With scalar-relativistic r2SCAN, we obtain for a single gas-phase pair of neutral Rb and Tl atoms (lowest electronic state identified) a highest occupied molecular orbital (HOMO) energy at r = 0.35 Å of -4.90 eV, a highest occupied molecular orbital (HOMO) energy at r = 0.4 Å of -3.33 eV, a highest occupied molecular orbital (HOMO) energy at r = 0.45 Å of -2.47 eV, a highest occupied molecular orbital (HOMO) energy at r = 0.5 Å of -3.21 eV, a highest occupied molecular orbital (HOMO) energy at r = 0.6 Å of -2.98 eV and a highest occupied molecular orbital (HOMO) energy at r = 0.7 Å of -3.08 eV. With scalar-relativistic r2SCAN, we obtain for a single gas-phase pair of neutral Ar and Tl atoms (lowest electronic state identified) a highest occupied molecular orbital (HOMO) energy at r = 1.3 Å of -2.80 eV, a highest occupied molecular orbital (HOMO) energy at r = 1.4 Å of -2.75 eV, a highest occupied molecular orbital (HOMO) energy at r = 1.5 Å of -2.69 eV, a highest occupied molecular orbital (HOMO) energy at r = 1.6 Å of -2.63 eV, a highest occupied molecular orbital (HOMO) energy at r = 1.8 Å of -2.56 eV and a highest occupied molecular orbital (HOMO) energy at r = 2 Å of -2.56 eV. With scalar-relativistic r2SCAN, we obtain for a single gas-phase pair of neutral Mg and W atoms (lowest electronic state identified) a highest occupied molecular orbital (HOMO) energy at r = 1.2 Å of -3.43 eV, a highest occupied molecular orbital (HOMO) energy at r = 1.3 Å of -3.69 eV, a highest occupied molecular orbital (HOMO) energy at r = 1.4 Å of -3.89 eV, a highest occupied molecular orbital (HOMO) energy at r = 1.5 Å of -3.82 eV, a highest occupied molecular orbital (HOMO) energy at r = 1.6 Å of -3.76 eV and a highest occupied molecular orbital (HOMO) energy at r = 1.8 Å of -3.91 eV. With scalar-relativistic r2SCAN, we obtain for a single gas-phase pair of neutral B and Sb atoms (lowest electronic state identified) a highest occupied molecular orbital (HOMO) energy at r = 0.9 Å of -7.98 eV, a highest occupied molecular orbital (HOMO) energy at r = 1 Å of -7.85 eV, a highest occupied molecular orbital (HOMO) energy at r = 1.1 Å of -7.75 eV, a highest occupied molecular orbital (HOMO) energy at r = 1.2 Å of -7.48 eV, a highest occupied molecular orbital (HOMO) energy at r = 1.3 Å of -7.17 eV and a highest occupied molecular orbital (HOMO) energy at r = 1.4 Å of -6.87 eV.